Simulation summary

We ran r²SCAN+D3(BJ) on an atomically thin sheet of Sb$_4$S$_3$Se$_3$ (Pmn2$_1$) (number of layers: 1) (remark: doubtful) and found that its ionization potential (IP) is 5.59 eV.

We ran WC on Cl$_\text{S}$ (next to 2 Hf and 1 Sn) in a sheet of HfSnS$_4$ (12.5% Cl-doped) (remark: doubtful) and found that its WF is 5.34 eV.